First-principles data

r²SCAN+rVV10 gives a neutral H interstitial in PtPdNi4 (F-43m) (24-atom cell, from the pure elements) (remark: doubtful: it includes the strain energy of another functional's geometry) a ΔEf of 0.2 eV.

r²SCAN gives La₃AlO (Pm3̄m, no. 221) a density of electronic states g(E) within roughly 0.4 eV on either side of the Fermi level of 0.653 states/eV per atom, a VRH shear modulus G of 41.89 GPa, a Young's modulus (Voigt–Reuss–Hill average) of 105.0 GPa, a second-order elastic constant C11 of 133.8 GPa, a second-order elastic constant C12 of 39.42 GPa and a second-order elastic constant C44 of 38.70 GPa.